C₃Cd₂ (C2/m, no. 12) / r2SCAN (remark: without LO-TO splitting) / highest Γ-point phonon frequency 1702 1/cm
Y2NiZnC (P4/mmm) / r2SCAN / theoretical VBM–CBM gap 0.00 eV
Ba₂O₃Sr (P3̄m1, no. 164) / EV93 / hole effective mass (harmonic mean over directions) 1.645 m0
AlMo4 (I4/m) / PBEsol / c33 390.7 GPa / c44 125.1 GPa / Poisson's ratio (Voigt–Reuss–Hill average) 0.294 / isotropic aggregate V_P 6.564 km/s / aggregate shear-wave velocity V_S 3.546 km/s / elastic Debye temperature θ_D 476.3 K
Pd3Cd (Pm-3m) / PBEsol / cell volume per atom 15.4 A^3/atom
CuInSnTe4 (I-4) / r2SCAN (remark: doubtful) / effective mass of electrons 0.51 m0
B₂MgS₆Sr₂ (C2/m, no. 12) / PBEsol / hole effective mass (harmonic mean over directions) 0.615 m0 / maximum phonon frequency at Γ (simulation cell) 862.4 1/cm
CoNiSn₄ (P4/mmm, no. 123) / HISS / density of states within about 0.2 eV of the Fermi energy 0.227 states/eV per atom
AgBa₄Li₃P₄ (Imm2, no. 44) / SCAN0 (remark: doubtful: it includes the strain energy of another functional's geometry) / enthalpy of mixing ΔH_mix from the P63/mmc end members BaAgP and BaLiP -0.923 meV per atom
NiAs-type AlAs (P6₃/mmc, no. 194), biaxial ε_∥ = -2.4%, (0001) plane / r2SCAN / lowest Γ-point phonon frequency excluding acoustic modes (imaginary reported as negative) 159.2 1/cm
In2GaP3 (I-4m2), at 2 GPa / optB88-vdW / cell volume per atom 24.3 A^3/atom
TaRu2Pt (I-4m2) / PBEsol / compression modulus 306 GPa
CaC2-type BaO₂, biaxial ε_∥ = -4.5%, (110) plane / HSE06 / lattice strain perpendicular to the (110) planes 3.208 %
AlGa₂InSe₃Te (Cm, no. 8) / rVV10 (remark: doubtful: the gap is so narrow that the bands may be inverted) / effective mass of electrons 0.08 m0
BiCa₃N (P6₃/mmc, no. 194) / HSE06 / theoretical VBM–CBM gap 0.89 eV
Cd₂O₄Rb₂Sr (C2/m, no. 12) / r2SCAN (remark: without LO-TO splitting) / highest Γ-point phonon frequency 491 1/cm
Ga2O3 (R3m), -1.5% biaxial strain in the (0001) plane, other dimensions held / B1WC / theoretical smallest valence-to-conduction band gap at the same k-point 3.750 eV [measured: unstrained Ga2O3 (β, C2/m): smallest direct gap = 4.9 eV (ARPES)]
AsSc₂Se (P4/mmm, no. 123) / r2SCAN / density of states within about 0.2 eV of the Fermi energy 0.396 states/eV per atom / Fermi-surface average of v_F 6.258 10⁵ m/s / Hill-averaged shear modulus G_H 60.39 GPa / Hill Young's modulus E_H 148.4 GPa / c11 165.8 GPa / c12 77.00 GPa
Ge₂Si₃ (R3m, no. 160) / HSEsol / cell volume per atom 20.7 A^3/atom
Ge₂MoNb (Imm2, no. 44) / r2SCAN / electrical resistivity at 300 K 54.0 μΩ·cm
CHf₃N₃Ti (Pm3̄m, no. 221) / MACE-MPA-0 (machine-learned potential) / Hill-averaged shear modulus G_H 188.8 GPa / Hill Young's modulus E_H 467.8 GPa / c11 595.6 GPa / c12 149.5 GPa / c44 169.0 GPa / Poisson's ratio (Voigt–Reuss–Hill average) 0.238
W2Rh2CuAl3 (P4mm), on the lattice of W2Ag2CuAl3 / HSE12s+SOC / theoretical VBM–CBM gap 0.00 eV
HfO₈W₂ (P3̄m1, no. 164) / HSE06+D3 / lowest Γ-point phonon frequency excluding acoustic modes (imaginary reported as negative) 47.75 1/cm
CuInY₂ (P4/mmm, no. 123) / PET-OMAD-S (machine-learned potential) (remark: without LO-TO splitting) / highest Γ-point phonon frequency 152 1/cm